1. SrPdH (Cmcm), (010) face: r2SCAN work function φ 2.16 eV
2. Mg2Ga (I4/mcm), (112) face: r2SCAN work function φ 3.88 eV
3. HfZrBi (P4/nmm), (001) face: r²SCAN+rVV10 work function φ 4.79 eV
4. NaHf4Rh3Au2 (P4/mmm), (001) face: r2SCAN work function φ 1.36 eV
5. C14 ZrOs2, (10-10) face: PBE work function φ 3.95 eV
6. TiV2C (P4/nmm), (110) surface: r²SCAN+rVV10 work function φ 4.50 eV
7. ThAu2 (P6/mmm), (10-11) face: r2SCAN work function φ 3.54 eV
8. LiIrAl2 (Fm-3m), (110) surface: PBE work function φ 4.31 eV
9. CsCl-type LiPd (Pm-3m), (210) face: r2SCAN work function φ 3.70 eV
10. ThSi2 (P6/mmm), (20-21) face: PBE work function φ 3.88 eV
11. Li2SrGe (Pmmn), (111) face: PBE work function φ 3.03 eV
12. Ti2HgN (P63/mmc), (0001) face, another cut: r2SCAN work function φ 4.06 eV
13. LaNi2B2C (I4/mmm), (112) surface, no spin: r2SCAN work function φ 3.43 eV
14. ScCu2Al (Fm-3m), (110) surface: PBE work function φ 3.82 eV
15. ZrGa3 (I4/mmm), (112) face: r2SCAN work function φ 3.81 eV
16. Y2Co (I4/mcm), (100) face: r2SCAN work function φ 2.61 eV
17. SrLu11Ir12 (Cmmm), (110) face: r2SCAN work function φ 3.00 eV
18. CaThBi4 (Cmcm), (151) face: r²SCAN+rVV10 work function φ 4.03 eV
19. InPb3 (Pm-3m), (110) face: r²SCAN+rVV10 work function φ 3.85 eV
20. LuTa7Ru2 (P4/mmm), (001) face, another cut: r2SCAN work function φ 2.55 eV
21. BaIr2P2 (I4/mmm), (001) face: r²SCAN+rVV10 work function φ 1.87 eV
22. AuGa (Pnma), (210) surface: r2SCAN work function φ 4.66 eV
23. ThZr3Te (I4/mmm), (001) face: r²SCAN+rVV10 work function φ 2.57 eV
24. CrB-type NiB, (110) face, no spin: r2SCAN work function φ 4.81 eV
25. B2 YCd, (211) face: PBE work function φ 3.34 eV
26. Pt5AgP (P4/mmm), (001) face: r²SCAN+rVV10 work function φ 5.54 eV
27. Ba3PtN (P21/c), (10-2) face: r²SCAN+rVV10 work function φ 2.44 eV
28. fluorite-type CuAl2 (Fm-3m), (331) surface: r2SCAN work function φ 4.42 eV
29. Pt2PdSi (I4/mcm), (001) face: r2SCAN work function φ 5.14 eV
30. La2Ru2Al (C2/c), (100) surface: r2SCAN work function φ 2.71 eV
31. ThSn2 (Cmcm), (130) face: PBE work function φ 3.72 eV
32. La2NS (R-3m), (10-17) face: r2SCAN work function φ 2.21 eV